DFT results

compound	symmetry	case	method	remark	binding energy (positive if they attract) (Si_Hf(-2) + v_O(0) → Si_Hf–v_O(-2)) [eV]
HfZrO4	Pc	Si on Hf's site next to a vacancy of O, an ordered alloy	r²SCAN	some electrons of Si_Hf(-2) may be the host's own	1.09